Simulation summary

GaI [C2/m] was studied in rev-vdW-DF2, where its crystallographic density D_x equals 4.795 g/cc, its mean nearest-neighbor separation equals 2.900 Å, its length of lattice vector a equals 15.73 Å, its unit cell dimension b equals 4.320 Å, its cell length c equals 16.17 Å and its lattice parameter β (conventional cell) equals 97.56 degrees.

Mo6SbSe8 [R-3] was studied in PBEsol, where its crystallographic density D_x equals 7.342 g/cc, its mean nearest-neighbor separation equals 2.538 Å, its length of lattice vector a equals 9.440 Å, its cell length c equals 11.69 Å and its mean bond length between the Se site and its 4 nearest neighbours equals 2.597 Å.

CrZrN2 [P-6m2] was studied in PBE (remark: doubtful), where its crystallographic density D_x equals 6.710 g/cc, its mean nearest-neighbor separation equals 2.175 Å and its mean bond length between the Cr site and its 6 nearest neighbours equals 2.152 Å.

Within PBE, B1 ZrC is found to have a crystallographic density D_x of 6.552 g/cc, a mean nearest-neighbor separation of 2.356 Å, a length of lattice vector a of 4.713 Å and a mean bond length between the Zr site and its 6 nearest neighbours of 2.356 Å. Experiment gives it a density of 6730 kg/m³ and a = 4.683 Å (NaCl type, 296 K).

ordered In0.75Ga0.25P [I422] was studied in PBEsol, where its crystallographic density D_x equals 5.772 g/cc, its mean nearest-neighbor separation equals 2.704 Å, its length of lattice vector a equals 6.746 Å, its cell length c equals 6.804 Å and its mean bond length between the P site and its 2 nearest neighbours equals 2.620 Å.

HfBe12 [I4/mmm] was studied in PBE, where its crystallographic density D_x equals 4.053 g/cc, its mean nearest-neighbor separation equals 2.184 Å, its length of lattice vector a equals 7.473 Å, its cell length c equals 4.206 Å and its mean bond length between the Hf site and its 20 nearest neighbours equals 2.741 Å.

Li3As [P63/mmc] was studied in PBEsol, where its crystallographic density D_x equals 2.533 g/cc, its mean nearest-neighbor separation equals 2.528 Å, its length of lattice vector a equals 4.330 Å, its cell length c equals 7.731 Å and its mean bond length between the As site and its 11 nearest neighbours equals 2.684 Å. Experimentally, it has a density of 2.42 g/cm³ (hexagonal, calculated density) and a = 4.387, c = 7.81 Å (Na3As type).

MoHfSe4 [P4/mmm] was studied in PBE, where its crystallographic density D_x equals 7.372 g/cc, its mean nearest-neighbor separation equals 2.767 Å, its length of lattice vector a equals 4.544 Å, its cell length c equals 6.441 Å and its mean bond length between the Mo site and its 8 nearest neighbours equals 2.758 Å.

ordered PdIn0.5Al1.5 [Fmm2] was studied in PBEsol, where its crystallographic density D_x equals 6.695 g/cc, its mean nearest-neighbor separation equals 2.629 Å, its length of lattice vector a equals 5.406 Å, its unit cell dimension b equals 8.877 Å, its cell length c equals 8.447 Å and its mean bond length between the Pd site and its 10 nearest neighbours equals 2.671 Å.

Within rev-vdW-DF2, InBN2 [P-62m] is found to have a crystallographic density D_x of 5.134 g/cc, a mean nearest-neighbor separation of 1.636 Å, a length of lattice vector a of 5.272 Å, a cell length c of 6.194 Å and a mean bond length between the In site and its 3 nearest neighbours of 2.039 Å.

Within PBE, TiHfBaEuO6 [F-43m] (biaxially strained by -1% in the (001) plane) is found to have a crystallographic density D_x of 7.652 g/cc, a mean nearest-neighbor separation of 2.160 Å, a shortest center-to-vertex distance in the O coordination polyhedron of 1.966 Å, a maximum first-shell O–neighbour separation r_max of 2.087 Å and an ε_⊥ (normal to the (001) plane) of 0.619 %.

cubic NbCaO3 was studied in PBE, where its crystallographic density D_x equals 4.619 g/cc, its mean nearest-neighbor separation equals 2.178 Å, its length of lattice vector a equals 4.022 Å and its mean bond length between the Ca site and its 12 nearest neighbours equals 2.844 Å.